DFT results

According to PBEsol, with the gap widened to HSE06's, Ga3AlP4 (space group I-42m) (carriers: electrons) has a high-frequency dielectric constant with the band gap corrected to the HSE06 value of 8.7 and an ε_static (Eg widened to the HSE06 value) of 10.9.
According to the study of a defect in DD-RSH-CAM (with r²SCAN's lattice and size correction), the H_i defect in monoclinic copper niobium oxide Cu2Nb8O21 (space group C2/m, #12) has a depth of the defect donor level below the conduction band edge (DD-RSH-CAM functional) of 0.66 eV, a deepest defect level from the nearest band edge (DD-RSH-CAM) of 0.66 eV and a formation energy of interstitial H⁺ with the Fermi level at the valence band maximum (DD-RSH-CAM, H2 gas reference) of -1.39 eV.
According to r²SCAN, orthorhombic terbium nickel arsenide Tb3Ni4As4 (space group Immm, #71) (remark: 4f moments left out) has a net spin moment of 0.0 Bohr magnetons per atom.
According to r²SCAN, the (10-11) surface of Fe2Al (space group P-3m1) has a surface energy per unit area of 2.2 J m⁻².
At the r²SCAN level, tetragonal zirconium silicon selenide(001) (space group P4/nmm, #129) shows a vacuum work function of 4.8 eV.
According to r²SCAN+rVV10, monoclinic niobium vanadium telluride NbV2Te6 (space group C2/m, #12) has a formation energy per atom of -0.5 eV atom⁻¹.
At the r²SCAN level, the (110) surface of Heusler Au2ZrIn (space group Fm-3m) shows a vacuum work function of 4.6 eV.
At the the study of a defect (r²SCAN+rVV10, against HSE06's band edges) level, the Br_i defect in tetragonal SnGa4Sb2Te (space group I-42m, #121) shows a defect formation energy (DFE) with EF at the center of the band gap, under defect-favoring growth conditions of 2.34 eV and a midgap interstitial formation energy E_form relative to the elemental phase of 1.03 eV.